Computed values

r2SCAN+rVV10 run on Ir (111) on HfSiO₄ (101) finished: interfacial spacing d = 2.32 Å
r2SCAN+rVV10 run on bilayer MgB2Se6 (remark: this method failed a lab check: work of separation) finished: W_sep = 0.261 J m-2
r2SCAN+rVV10 run on SrBi₂Ta₂O₉ (100)/hexagonal CuAlO₂ (101̄0) interface finished: ideal work of separation = 0.669 J m-2, shortest nearest-neighbour distance across the interface = 1.87 Å, interface dipole potential = 0.606 eV
r2SCAN+rVV10 with HSE06 band edges run on cubic LaAlO₃ (110) with an AlP (110) overlayer, fit 2 finished: valence band lineup (AlP measured from LaAlO₃) = 2.65 eV, conduction band lineup (AlP measured from LaAlO₃) = 0.0454 eV
r2SCAN+rVV10 with HSE06 band edges run on Pna21 MgSiN2(010) on Pcca BiGaO3(010), fit 2 finished: valence band lineup (MgSiN₂ measured from BiGaO₃) = 0.835 eV, conduction band lineup (MgSiN₂ measured from BiGaO₃) = 3.48 eV
r2SCAN+rVV10 run on Al (100)/K₂PtCl₄ (111) interface (remark: this method failed a lab check: work of separation) finished: ideal work of separation = 0.686 J m-2
r2SCAN run on BeTe (110) contacted by Mo₂C finished: interfacial energy = 2.19 J m-2
r2SCAN+rVV10 run on Fm-3m NdSb(100) on Fm-3m CdO(100), fit 2 finished: shortest nearest-neighbour distance across the interface = 2.37 Å, interface dipole potential = 0.294 eV